Simulation summary

compound, case, theory, remark, "O 1s BE shift (vs. mean line in orthorhombic Hf0.5Zr0.5O2, 3–5.5 Å from the metal) [eV]"
orthorhombic Hf0.5Zr0.5O2 MIM structure with W(001) electrodes, O atom (bonded to 1 Hf at 1.94 Å and 1 Zr at 2.11 Å with an angle of 152°; 4.1 Å into the orthorhombic Hf0.5Zr0.5O2 from the electrode's outer plane that the polarization points away from) in a stack, LAK ΔSCF on r2SCAN geometries, atoms' shifts narrowly missed their lab check; one small model of the interface; the shift's zero is unsure by a few tenths of an eV, -1.25